DFT results

We ran PET-OMat-S (machine-learned potential) on orthorhombic GdPdAl [Pnma] and found that its shear modulus (VRH average) is 28.54 GPa, its Young's modulus E in the Hill approximation is 77.05 GPa, its Poisson's ratio from the Hill-averaged bulk and shear moduli is 0.350, its polycrystalline longitudinal sound velocity is 3.975 km s⁻¹, its shear sound speed (polycrystalline) is 1.910 km s⁻¹ and its Debye temperature Θ_D from the average sound velocity is 233.4 K.
When rhombohedral FeNi6 [R-3m] is calculated with MACE-MPA-0 (machine-learned potential), the shear modulus (VRH average) is 89.04 GPa, the Young's modulus E in the Hill approximation is 232.7 GPa, the elastic tensor component C11 is 344.6 GPa, the elastic tensor component C12 is 138.3 GPa, the elastic tensor component C13 is 112.7 GPa and the elastic tensor component C33 is 386.3 GPa.